Simulation summary

Task: estimate the a collision-limit estimate on CCSD(T)//PBE0-D3(BJ) result for the gas-phase reaction TaCl4(acac) → TaCl4 + acac (acac: acetylacetonato) (remark: not checked against measurements).
Answer: log10 of an upper bound on the high-pressure rate constant in s⁻¹ at 200 °C -24.8, log10 of an upper bound on the high-pressure rate constant in s⁻¹ at 300 °C -16.8 and log10 of an upper bound on the high-pressure rate constant in s⁻¹ at 400 °C -11.2

Q: What does a collision-limit estimate on r2SCAN-D4//PBE0-D3(BJ) give for the gas-phase reaction CaCl2 → CaCl + Cl (remark: not checked against measurements)?
A: The log10 of an upper bound on the high-pressure rate constant in s⁻¹ at 200 °C is -37.6, the log10 of an upper bound on the high-pressure rate constant in s⁻¹ at 300 °C is -28.2 and the log10 of an upper bound on the high-pressure rate constant in s⁻¹ at 400 °C is -21.6.

Task: estimate the a collision-limit estimate on ωB97M(2)//PBE0-D3(BJ) result for the gas-phase reaction HfF(OMe)3 → Hf(OMe)3 + F (remark: not checked against measurements).
Answer: log10 of an upper bound on the high-pressure rate constant in s⁻¹ at 200 °C -53.5, log10 of an upper bound on the high-pressure rate constant in s⁻¹ at 300 °C -40.8 and log10 of an upper bound on the high-pressure rate constant in s⁻¹ at 400 °C -31.9

Q: What does a collision-limit estimate on PBE0-D3(BJ) give for the gas-phase reaction XeF2 → XeF + F (remark: not checked against measurements)?
A: The log10 of an upper bound on the high-pressure rate constant in s⁻¹ at 200 °C is -7.5, the log10 of an upper bound on the high-pressure rate constant in s⁻¹ at 300 °C is -3.1 and the log10 of an upper bound on the high-pressure rate constant in s⁻¹ at 400 °C is 0.0.

Q: What does a collision-limit estimate on ωB97M-V//PBE0-D3(BJ) give for the gas-phase reaction WOF4(PH3) → WOF4 + PH3 (remark: not checked against measurements)?
A: The log10 of an upper bound on the high-pressure rate constant in s⁻¹ at 200 °C is 11.6, the log10 of an upper bound on the high-pressure rate constant in s⁻¹ at 300 °C is 12.3 and the log10 of an upper bound on the high-pressure rate constant in s⁻¹ at 400 °C is 12.9.

Task: estimate the a collision-limit estimate on PBE0-D3(BJ) result for the gas-phase reaction AlCl2(OMe) → AlCl(OMe) + Cl (remark: not checked against measurements).
Answer: log10 of an upper bound on the high-pressure rate constant in s⁻¹ at 200 °C -35.6, log10 of an upper bound on the high-pressure rate constant in s⁻¹ at 300 °C -26.4 and log10 of an upper bound on the high-pressure rate constant in s⁻¹ at 400 °C -20.0

Q: What does a collision-limit estimate on ωB97M-V//PBE0-D3(BJ) give for the gas-phase reaction Zr(NMe2)3(OiPr) → Zr(NMe2)2(OiPr) + NMe2 (remark: not checked against measurements)?
A: The log10 of an upper bound on the high-pressure rate constant in s⁻¹ at 200 °C is -20.5, the log10 of an upper bound on the high-pressure rate constant in s⁻¹ at 300 °C is -13.5 and the log10 of an upper bound on the high-pressure rate constant in s⁻¹ at 400 °C is -8.5.

Q: What does a collision-limit estimate on r2SCAN-D4//PBE0-D3(BJ) give for the gas-phase reaction SiF3(NEt2) → SiF3 + NEt2 (remark: not checked against measurements)?
A: The log10 of an upper bound on the high-pressure rate constant in s⁻¹ at 200 °C is -25.1, the log10 of an upper bound on the high-pressure rate constant in s⁻¹ at 300 °C is -17.3 and the log10 of an upper bound on the high-pressure rate constant in s⁻¹ at 400 °C is -11.9.

Task: estimate the a collision-limit estimate on ωB97M(2)//PBE0-D3(BJ) result for the gas-phase reaction Al(OH) → Al + OH (remark: not checked against measurements).
Answer: log10 of an upper bound on the high-pressure rate constant in s⁻¹ at 200 °C -44.7, log10 of an upper bound on the high-pressure rate constant in s⁻¹ at 300 °C -34.1 and log10 of an upper bound on the high-pressure rate constant in s⁻¹ at 400 °C -26.6

Task: estimate the a collision-limit estimate on CCSD(T)//PBE0-D3(BJ) result for the gas-phase reaction InCl2(NCO) → InCl2 + NCO (remark: not checked against measurements).
Answer: log10 of an upper bound on the high-pressure rate constant in s⁻¹ at 200 °C -19.5, log10 of an upper bound on the high-pressure rate constant in s⁻¹ at 300 °C -12.9 and log10 of an upper bound on the high-pressure rate constant in s⁻¹ at 400 °C -8.3

Task: estimate the a collision-limit estimate on PBE0-D3(BJ) result for the gas-phase reaction Te(NCO)2 → Te(NCO) + NCO (remark: not checked against measurements).
Answer: log10 of an upper bound on the high-pressure rate constant in s⁻¹ at 200 °C -9.0, log10 of an upper bound on the high-pressure rate constant in s⁻¹ at 300 °C -4.3 and log10 of an upper bound on the high-pressure rate constant in s⁻¹ at 400 °C -1.0

Task: estimate the a collision-limit estimate on ωB97M(2)//PBE0-D3(BJ) result for the gas-phase reaction Ti(MeCp)Cl3 → Ti(MeCp)Cl2 + Cl (remark: not checked against measurements).
Answer: log10 of an upper bound on the high-pressure rate constant in s⁻¹ at 200 °C -22.5, log10 of an upper bound on the high-pressure rate constant in s⁻¹ at 300 °C -15.6 and log10 of an upper bound on the high-pressure rate constant in s⁻¹ at 400 °C -10.7

Q: What does a collision-limit estimate on ωB97M(2)//PBE0-D3(BJ) give for the gas-phase reaction MoCp(allyl)(CO)2 → Mo(allyl)(CO)2 + Cp (remark: not checked against measurements; far from the other functionals; a ground state's spin is unsure)?
A: The log10 of an upper bound on the high-pressure rate constant in s⁻¹ at 200 °C is -35.5, the log10 of an upper bound on the high-pressure rate constant in s⁻¹ at 300 °C is -25.5 and the log10 of an upper bound on the high-pressure rate constant in s⁻¹ at 400 °C is -18.6.

Q: What does a collision-limit estimate on r2SCAN-D4//PBE0-D3(BJ) give for the gas-phase reaction SiF(OMe)3 → SiF(OMe)2 + OMe (remark: not checked against measurements)?
A: The log10 of an upper bound on the high-pressure rate constant in s⁻¹ at 200 °C is -33.4, the log10 of an upper bound on the high-pressure rate constant in s⁻¹ at 300 °C is -24.1 and the log10 of an upper bound on the high-pressure rate constant in s⁻¹ at 400 °C is -17.6.

Task: estimate the a collision-limit estimate on ωB97M-V//PBE0-D3(BJ) result for the gas-phase reaction CrF4 → CrF3 + F (remark: not checked against measurements).
Answer: log10 of an upper bound on the high-pressure rate constant in s⁻¹ at 200 °C -22.1, log10 of an upper bound on the high-pressure rate constant in s⁻¹ at 300 °C -15.2 and log10 of an upper bound on the high-pressure rate constant in s⁻¹ at 400 °C -10.4

Task: estimate the a collision-limit estimate on PBE0-D3(BJ) result for the gas-phase reaction Mg(acac)2(NMe3) → Mg(acac)2 + NMe3 (acac: acetylacetonato) (remark: not checked against measurements).
Answer: log10 of an upper bound on the high-pressure rate constant in s⁻¹ at 200 °C 11.4 and log10 of an upper bound on the high-pressure rate constant in s⁻¹ at 300 °C 12.6